LDA on rescaled PBEsol geometries gives the step edge parallel to [1-10] between (110) terraces of MoSi2 (molybdenum disilicide) (C11b structure, unreconstructed, one layer high, from the vicinal (2 2 -1) surface with terraces 15.6 Å wide, lowest-energy edge termination in PBEsol at midway chemical potentials, whose least coordinated atom is Si with 5 neighbours, with 1 more Si atom per period than the crystal and its terraces would have) (remark: such dipoles came out smaller than the few measured ones) a step dipole moment per repeat unit (positive when it reduces the work function) of -0.078 D. PBEsol gives the step along [010] on the Al-ended (100) surface of RuAl in Pm-3m (unreconstructed, one layer high, from the vicinal (301) surface with terraces 8.9 Å wide, lowest-energy edge termination in PBEsol at midway chemical potentials, whose least coordinated atom is Al with 6 neighbours, with 0.5 more Al atoms per period than the crystal and its terraces would have) (remark: such dipoles came out smaller than the few measured ones) a step dipole moment per repeat unit (positive when it reduces the work function) of -0.433 D. PBEsol predicts that the [01-1] step (for a miscut toward (111)) on the (211) surface of Mo (molybdenum) in Im-3m, #229 (obtained from the unreconstructed stepped (533) surface with single-layer steps and 14.4 Å terraces) (remark: rough, as it depends on the slab's thickness; such dipoles came out smaller than the few measured ones) has a step dipole moment per repeat unit (positive when it reduces the work function) of 0.109 D. RPBE on rescaled PBEsol geometries predicts that the step edge parallel to [011] between (100) terraces of Al (aluminum) in Fm-3m, #225 (obtained from the unreconstructed stepped (11 -1 1) surface with single-layer steps and 15.6 Å terraces) (remark: such dipoles came out smaller than the few measured ones) has a step dipole moment per repeat unit (positive when it reduces the work function) of 0.065 D. RPBE on rescaled PBEsol geometries gives the B step edge (close-packed, triangular microfacet) on the (111) face of Ir (iridium) in Fm-3m, #225 (obtained from the unreconstructed stepped (775) surface with single-layer steps and 14.9 Å terraces) (remark: such dipoles came out smaller than the few measured ones) a step dipole moment per repeat unit (positive when it reduces the work function) of 0.108 D. PBEsol gives the step edge parallel to [001] between (110) terraces of WSi2 (tungsten disilicide) (C11b structure, unreconstructed, one layer high, from the vicinal (210) surface with terraces 6.8 Å wide) (remark: such dipoles came out smaller than the few measured ones) a step dipole moment per repeat unit (positive when it reduces the work function) of -0.489 D. RPBE on rescaled PBEsol geometries gives the densely packed, square-faceted A step on the (111) facet of Cu (copper) in Fm-3m, #225 (obtained from the unreconstructed stepped (223) surface with single-layer steps and 10.2 Å terraces) (remark: such dipoles came out smaller than the few measured ones) a step dipole moment per repeat unit (positive when it reduces the work function) of 0.118 D. LDA on rescaled PBEsol geometries gives step B, running along a close-packed row and exposing a triangular microfacet, on the nitrogen-terminated (111) surface of TiN (titanium mononitride) in Fm-3m, #225 ((221) vicinal model, 8.6 Å terrace width, non-reconstructed one-layer step, energetically preferred edge termination in PBEsol halfway between the chemical potential limits, 3-coordinate N as its lowest-coordinated atom, nitrogen deficiency of 0.67 atoms per edge repeat referenced to crystal and terraces) (remark: such dipoles came out smaller than the few measured ones) a step dipole moment per repeat unit (positive when it reduces the work function) of 1.496 D.